3-hexyne adsorbed on hydroxylated α-Al2O3(0001), with 15.3 bridging OH per nm², coverage 0.73 × 10¹⁴ cm⁻², molecular state by HSE06-D3//r2SCAN+rVV10 (remark: not checked against measurements) => E_ads (negative for stable adsorption) -0.83 eV
one Ga atom on free-standing monolayer 1H-WSe2 with two Se vacancies, one in each face and as close as they can be by r2SCAN+rVV10 (remark: not checked against measurements) => activation energy for penetration of the sheet from the site where it lands 2.23 eV
gas-phase dissociative electron attachment e⁻ + WF5(NEtMe) → WF4(NEtMe) + F⁻ by PBE0-D3(BJ)//ωB97X-D3(BJ) (remark: not checked against measurements) => thermodynamic energy threshold E_thr at 0 K 1.18 eV
shorted FeCAP made of (001)-oriented Pca21 Hf0.5Zr0.5O2 and W(110) electrodes, 8 cation planes thick, ordered alloy, bcc W strained to fit the film, abrupt single-domain model, polarization counted from cubic fluorite, with Ta in place of all the outermost cations and 1/2 O added for each outermost cation at its top interface, polarized toward the top interface, at the interface that the polarization points toward by r2SCAN+rVV10 (remark: not checked against measurements) => interface distance d from the film's terminal cations to the electrode's first atomic layer 2.56 angstrom, buckling of the first electrode layer 0.38 angstrom, areal Bader charge density of the nearer half of the electrode 2.88 e/nm², mean Bader charge q_Bader of the film's outermost O -1.21 e, maximum O–cation rumpling at the film's termination (positive for O outward) 1.00 angstrom
the reactant complex of the gas-phase ligand exchange CuCl + SiH2Cl2 → CuH + SiHCl3, singlet by r2SCAN-D4//ωB97X-D3(BJ) (remark: not checked against measurements) => ΔH_298 with respect to the isolated reactants -107.9 kJ/mol
Mo2RuB2 (Pnnm, orthorhombic), at the r2SCAN equilibrium geometry, lattice constants ordered c < a < b by PBEsol + Boltzmann transport with a constant mean free path (remark: not checked against measurements) => relative resistivity change in a transverse magnetic field (orbital effect, averaged over three axes, B times mean free path of 100 T nm) 3.9 %, relative resistivity change in a transverse magnetic field (orbital effect, averaged over three axes, B times mean free path of 1000 T nm) 75 %, orbital LMR at B × MFP = 100 T nm (mean of three axes) 2.0 %, orbital LMR at B × MFP = 1000 T nm (mean of three axes) 29 %
amorphous In-Zn mixed oxide with a molar In-to-Zn ratio of 1:5, Zn atom (bonded to 3 O; to 4 O without the defect; 3.06 Å from the defect) at an O vacancy holding one H (charge -1; as H on metal; the missing O was bonded to 1 In and 3 Zn; nearest metals Zn at 1.8 Å, Zn at 2.2 Å, In at 2.3 Å, Zn at 2.5 Å and Zn at 3.1 Å) by LAK on r2SCAN geometries (remark: such values missed their lab check; a learned potential made the glass; it may ionize in a larger cell; metals trap two of the electrons, and in HSE06 such forms are almost never as stable as charge +1) => QCC C_Q for Zn-67 43.8 MHz
BeTe (F-43m), slip by 1/2[110] on (001), between atomic planes 1.42 Å apart by HSE06 on r2SCAN geometries (remark: not checked against measurements) => unstable stacking fault energy γ_usf with relaxation only normal to the slip plane 2367 mJ/m²
N vacancy close to the SiO2/GaN interface for the two polar orientations of GaN, in GaN, 3.9 Å from interface 1 (GaN (0001), Ga face, against SiO2), 4 Ga neighbours by hybrid DFT (HSE06) (remark: one site in one model; this method missed its lab check) => thermodynamic charge-state transition energy (0/-1) measured from the valence band top of amorphous SiO2 3.97 eV, E_C − E_t (0/-1, a-SiO2) 3.50 eV
low-density non-crystalline InGaZnO4 (mass density 4.75 g/cm³), O atom (bonded to 2 In and 2 Zn; 3.22 Å from the defect) at interstitial H (charge -1; as a hydroxyl; nearest metals Zn at 2.5 Å, In at 2.6 Å, Zn at 2.6 Å, In at 3.0 Å and Zn at 3.0 Å) by DFT (r2SCAN) (remark: such values missed their lab check; a learned potential made the glass; it may ionize in a larger cell; metals trap two of the electrons, and in HSE06 such forms are almost never as stable as charge +1) => ¹⁷O C_Q 2.11 MHz, EFG asymmetry parameter η 0.41
Cu (Fm-3m, cubic), substitutional Si-Cl pair (both on Cu sites), separated by 3.75 Å, their lattice sites by 3.57 Å, 4 host atoms adjacent to both, 108-site supercell by RPBE on rescaled r2SCAN geometries (remark: the same calculation in r2SCAN missed its lab check on indium's pairs in Cu and Ag) => E_bind (> 0 attractive, < 0 repulsive) 0.074 eV
the gas-phase dissociative ionization e⁻ + ZrEtCl → ZrCl⁺ + C2H5 + 2 e⁻ by ωB97M-V//ωB97X-D3(BJ) (remark: not checked against measurements; a ground state's spin is unsure) => thermodynamic energy threshold E_thr at 0 K 9.48 eV
S_Al substitution at the Σ3 (111)[1-10] STGB in CsCl-type NiAl, solute coverage 3.52 atoms/nm² by DFT (r2SCAN) => minimum S-Ni distance 2.22 angstrom, minimum S-Al distance 2.71 angstrom, net atomic charge of the S solute from Bader analysis -0.82 e, change in grain boundary normal expansion with respect to the clean boundary 0.06 angstrom
β-phase Si3N4(0001) covered by 6.0 OH and 6.0 NH per nm², reaction [C4H12NSi]* + Ru(tmm)(CO)3 → [C4H12NSi]Ru(tmm)(CO)2* + CO (Ru(tmm)(CO)3 = tricarbonyl(trimethylenemethane)ruthenium) at a full inhibitor layer of bis(dimethylamino)dimethylsilane (bound by SiMe2(NMe2)2 + H* → SiC4H12N* + C2H7N; 2.0 per nm²), 1.50 nm² periodic slab, gas held at 10 Pa by transition-state theory on rev-vdW-DF2//r2SCAN+rVV10 (remark: not checked against measurements; an unconfirmed saddle; the slab has a lower form; with estimated vibrations) => activation energy of the reaction from the adsorbed state, from the local Arrhenius slope at 250 °C 1.81 eV, log10 of the surface reaction rate constant relative to the adsorbed state, k in s⁻¹, T = 250 °C -4.6, log10 of the backward rate constant (s⁻¹) at 250 °C 6.2, log10 of the reactive sticking coefficient at 250 °C -19.8
WCl5 on clean Ru(0001), coverage 0.99 × 10¹⁴ cm⁻², molecular state by r2SCAN+rVV10 (remark: at best metastable, as a reacted form is lower in r2SCAN+rVV10) => energy cost of deforming the surface to its adsorbed geometry 0.36 eV, E_def(adsorbate) 2.47 eV, interaction energy of the strained adsorbate and surface in the distortion/interaction analysis -8.16 eV, nonlocal correlation contribution to the adsorption energy (dispersion) -0.98 eV, ΔE_ZPE on adsorption 0.02 eV, ω_max of the adsorbate (harmonic) 340 1/cm
initially bare Mo(100), after adsorbing 15.2 Cl per nm², 0.79 nm² cell by r2SCAN+rVV10 (remark: a rebuilt layer, which a real surface needn't reach; r2SCAN+rVV10's magnetism here may be an artefact; this method missed its lab check on level shifts) => electron work function 5.69 eV, change in work function from the unmodified surface 1.54 eV
amorphous Al2SiO5 network, one He atom, at the bottleneck of one simulation cell, within a ring of 3 Al, 3 Si and 6 O, centered 1.71 Å from the nearest atom of the unperturbed glass, shortest contact He···O 2.24 Å by rev-vdW-DF2 on r2SCAN+rVV10 geometries (remark: not checked against measurements; a learned potential made the glass) => overall permeation barrier along the optimal minimum-energy path (MEP) through the glass, referenced to the isolated gas species 0.74 eV, diffusion energy barrier ΔE_diff (top of the easiest pathway through the glass, with the lowest-energy site as zero) 0.70 eV
wurtzite ZnO, beryllium diffusing interstitially, path: the lowest for long-range travel within one plane, charge +2 by DFT (PBEsol) (remark: not checked against measurements) => minimum eigenvalue of ΔP_ij = P_ij(saddle) − ⟨P_ij(ground state)⟩, averaged over orientations, P being the elastic dipole tensor (positive for expansion) -5.9 eV, intermediate principal value of the saddle-point elastic dipole tensor relative to the orientation-averaged ground state (positive = expansive) -1.6 eV, max. principal value of the migration dipole tensor, transition state minus orientational average of the ground state (> 0 for expansion) 0.0 eV
gaseous Si(NH2)(NMe2)3, name: aminotris(dimethylamino)silane by r2SCAN-D4//ωB97X-D3(BJ) (remark: not checked against measurements) => vertical ionisation energy (VIE) 7.08 eV, adiabatic ionization energy (AIE) 6.71 eV
Cu2O(100) slab with 5.6 bridge-bonded OH per nm² (native Cu oxide model), reaction O-H* + HfCpCl3 → O-HfCl3* + CpH (HfCpCl3 = trichloro(cyclopentadienyl)hafnium), A = 1.43 nm² per cell by optB88-vdW//r2SCAN+rVV10 (remark: r2SCAN+rVV10 missed its lab check on barriers; includes a rearrangement of the surface) => activation energy E_a referenced to the adsorbed state 0.96 eV
an O vacancy near the interface of SiO2 on 4H-SiC(1-100), 5.5 Å into the amorphous SiO2 from interface 2, at a site bonded to 2 Si by TASK (remark: one site in one model; the same calculation in HSE06 missed its lab check) => U_eff = E(q+1) + E(q−1) − 2E(q) at q = +1 -1.04 eV
α-cristobalite SiO2(101) with 4.9 single silanols per nm², etch step (*O)3SiF + HF(g) → (*O)2SiF2 + *OH (HF breaking the Si-O back bond, with a neighbouring group of the surface as the proton's relay), 1.63 nm² cell by transition-state theory on rev-vdW-DF2//r2SCAN+rVV10 (remark: r2SCAN+rVV10 missed its lab check on barriers) => log10 r (r in s⁻¹ per free site) from the gas phase at 1 Torr, 25 °C -19.6, log10 r (r in s⁻¹ per free site) from the gas phase at 1 Torr, 250 °C -10.6, log10 r (r in s⁻¹ per free site) from the gas phase at 1 Torr, 600 °C -5.8, log10 of the kinetic constant in s⁻¹ for the adsorbed molecule passing over the barrier at 25 °C -19.0, log10 of the kinetic constant in s⁻¹ for the adsorbed molecule passing over the barrier at 250 °C -5.9, log10 of the kinetic constant in s⁻¹ for the adsorbed molecule passing over the barrier at 600 °C 1.1
H-terminated Ge(111) with one H per top-layer Ge atom, reaction Ge-H* + HfCl4 → Ge-HfCl3* + HCl (ligand exchange on a hydrogen-ended surface), A = 1.25 nm² per surface cell by transition-state theory on RPBE//r2SCAN+rVV10 (remark: not checked against measurements) => log10 r (r in s⁻¹ per free site), from the gas phase at 1 Torr and 100 °C -29.4, log10 r (r in s⁻¹ per free site), from the gas phase at 1 Torr and 200 °C -22.9, log10 r (r in s⁻¹ per free site), from the gas phase at 1 Torr and 300 °C -18.6, log10 r (r in s⁻¹ per free site), from the gas phase at 1 Torr and 400 °C -15.6
the gas-phase dissociative electron attachment e⁻ + NbF4 → NbF3 + F⁻ by B2GP-PLYP-D3(BJ)//ωB97X-D3(BJ) (remark: not checked against measurements; a ground state's spin is unsure) => thermodynamic energy threshold E_thr at 0 K 2.35 eV